DFT results

PBEsol on HSE06 geometries gives O on As's site next to Se on As's site in zinc-blende GaAs [F-43m] (charge +1, spin 1/2, about Cs symmetry, nucleus: As with 4 Ga at 2.45 to 2.47 Å, 10.24 Å from the atom with the most spin) (remark: this charge is never the stable one; the isotropic part lacks core polarization; in a test radical the isotropic part was over 25% off the all-electron value) an isotropic hyperfine coupling to arsenic-75 of 12.3 MHz and an axial component T of the As-75 hyperfine tensor (A∥ = a_iso + 2T) of 2.28 MHz.